First-principles data

Sr2Sc2Bi2S in I4/mmm, (100) surface, 9.7 Å film
functional: HISS
density of states within about 0.2 eV of the Fermi energy: 0.698 states/eV per atom

PdIn in P6/mmm, neutral interstitial He (He_i), 36-atom host supercell, In-rich regime
functional: DFT (r2SCAN)
formation energy: 0.61 eV

MgCd4S5 in R3m, (11-20) surface, 8.2 Å film
functional: HSE12s
computed band-gap energy: 2.97 eV

NaSrAs in F-43m
functional: optB88-vdW
remark: doubtful: it includes the strain energy of another functional's geometry
formation energy: -0.92 eV atom⁻¹

Ca2RuAgO6 in R3
functional: r2SCAN+D3(BJ)-ATM
computed maximum gap around the Fermi energy: 0.243 eV
computed E_gap (HOMO-LUMO): 0.243 eV

Mg3ScNi4 in P4/mmm, (110) surface, 8.7 Å film
functional: BLYP
density of states within about 0.2 eV of the Fermi energy: 0.492 states/eV per atom

La2ZnVO6 in R-3, (11-20) facet, t_film = 8.4 Å
functional: DFT (r2SCAN)
γ_surf: 1.01 J/m²

HfPtSe2Te2 in P-3m1, Bi on the Te site (Bi_Te), 1 out of 8
functional: vdW-DF2
density of states within about 0.4 eV of the Fermi energy: 0.270 states/eV per atom

Ti3Pd7 in C2/m
functional: DFT-PBEsol
lowest zone-centre optic mode frequency (negative when imaginary): 85.54 1/cm

W5MoAlNi in Pmm2
functional: HSE03+SOC
computed band-gap energy: 0.00 eV

Rb2KMnF6 in I4/m, S on the F site (S_F) (4-fold site), 1 out of 18
functional: DFT-PBEsol
energy of substitution: 3.67 eV

Ta3NbV2C6 in P4mm, neutral vanadium vacancy (Vac_V) (site 2 of 2), 48-atom supercell, elemental reference states
functional: r2SCAN+SOC
formation energy: 4.05 eV